First-principles data

| crystal | space group | system | method | remark | result |
|---|---|---|---|---|---|
| amorphous In-Ga-Zn-O (In:Ga:Zn = 5:1:6) | - | 30 In atoms, sample 1, generated by quenching, no defect introduced | LAK on r2SCAN geometries | such values missed their lab check, which had only other elements; a learned potential made the glass | mean absolute ¹¹⁵In quadrupolar coupling constant C_Q over all sites 201 MHz; site-averaged magnitude of the ¹¹⁵In NMR quadrupolar coupling C_Q (13 sites with 5 O in the first coordination shell) 226 MHz; site-averaged magnitude of the ¹¹⁵In NMR quadrupolar coupling C_Q (15 sites with 6 O in the first coordination shell) 171 MHz |
| methylated a-SiO₂ slab modeling SiOCH, bearing 2.8 Si-CH₃ groups and 1.4 OH groups per nm² | - | thiophene adsorbed, 1.45 nm² supercell | transition-state theory on HSE06-D3(BJ)//r2SCAN+rVV10 | not checked against measurements; one patch of a glass that a learned potential made; the slab may have a lower form | Arrhenius E_des for intact molecular desorption at 250 °C 0.57 eV; 150 °C rate constant for desorption as the intact molecule, as log10(k/s⁻¹) 9.0; 250 °C rate constant for desorption as the intact molecule, as log10(k/s⁻¹) 10.3; 350 °C rate constant for desorption as the intact molecule, as log10(k/s⁻¹) 11.2; 450 °C rate constant for desorption as the intact molecule, as log10(k/s⁻¹) 11.8 |
| N₂H₄* dissociation to 2 NH₂* on Ru(0001) | - | - | harmonic transition-state theory on rev-vdW-DF2 | this method missed its lab check on barriers | log10 kf(200 °C) in s⁻¹ 10.5; log10 kf(300 °C) in s⁻¹ 11.0; log10 kf(400 °C) in s⁻¹ 11.3; base-10 logarithm of the per-site reverse rate constant in s⁻¹ at 300 °C and unit coverages -4.2; log10 of the reaction probability per gas-surface collision at 300 °C 0.0 |
| low-density amorphous InGaZnO₄ (5.53 g/cm³) | - | O atom (bonded to 2 In and 1 Zn at 1.90 to 2.16 Å), sample 4, generated by quenching, no defect introduced | HSE06 on r2SCAN geometries | such values missed their lab check; a learned potential made the glass | ¹⁷O quadrupole coupling C_Q (eQV_zz/h) 5.14 MHz |
| F_i in an Ru(0001)/a-Al₂O₃/Ru(0001) stack | - | separation of 2.2 Å from the electrode's top atomic plane facing interface 1, areal concentration 10.5×10¹³ cm⁻² | LAK | one site in one model; not checked against measurements | defect formation energy for electrons exchanged with the electrode Fermi level, with respect to F₂ molecules -3.86 eV |
| the reaction Ir(cod)* → Ir* + cod* on Ir(211) | - | cod: 1,5-cyclooctadiene | harmonic transition-state theory on RPBE//rev-vdW-DF2 | only an estimate, as no saddle converged | log10 kf(200 °C) in s⁻¹ -0.3; log10 kf(300 °C) in s⁻¹ 2.0; log10 kf(400 °C) in s⁻¹ 3.7; base-10 logarithm of the per-site reverse rate constant in s⁻¹ at 300 °C and unit coverages 4.7 |
| O vacancy near the interface of amorphous Al₂O₃ on bixbyite In₂O₃(001) | - | 7.2 Å into the bixbyite In2O3 from interface 2, total charge 0, reaction: the O vacancy + H2 → 2 H on its cations | r²SCAN | one path at one site in one model; an end point may not be fully relaxed; not checked against measurements | transition-state energy relative to the isolated neutral site and gas-phase H₂ 1.67 eV; relative energy of the final state (zero: separated neutral site and H₂ gas molecule) 0.38 eV |
| Si | Fd3̄m | γ-line for a rigid shift of 1/6[112̄] on the (111) plane, glide set, on the plane adjacent to a pre-existing intrinsic stacking fault, as in twinning | HSE06 on r2SCAN geometries | not checked against measurements | unstable stacking fault energy γ_usf relative to the perfect crystal, relaxed only along the fault normal 2020 mJ/m²; GSFE at full slip relative to the perfect crystal, out-of-plane relaxation only 38.0 mJ/m² |